DFT results

DFT-HSE06 gives Cr2 Mo1 N4 V1 (P6̄m2, No. 187) (9% unlike-species pairs, P6̄m2 ordering) (remark: doubtful: it includes the strain energy of another functional's geometry) a relative energy vs. the P6̄m2 ordering with 18% heteroatomic pairs of 66.47 meV per atom.